Calculated properties

r2SCAN+rVV10, with independent particles run on rhombohedral BiSc₃Te₂ [R3̄m] finished: k_film(365 nm) = 1.61, film refractive index at 365 nm = 2.81